monoclinic zirconium(IV) oxide (space group P2₁/c), Ta–O defect pair (Ta(Zr)–Oᵢ), charge 0, spin 1/2, about C1 symmetry, nucleus: Zr with 8 O at 2.08 to 2.36 Å, 2.11 Å from the atom with the most spin by DD-PBE0 on HSE06 geometries (remark: this charge is never the stable one) -> ⁹¹Zr nuclear quadrupole coupling constant (NQCC) 26.3 MHz, net unpaired spin inside the atomic Voronoi polyhedron -0.017 electrons